{"compound": "PtPd", "space_group": "Cmmm, #65", "method": "PBEsol+DMFT", "largest lasting moment of a d shell in the paramagnet [μB]": 0.074, "largest instantaneous moment of a d shell [μB]": 0.779, "mass enhancement of the quasiparticles": 1.067}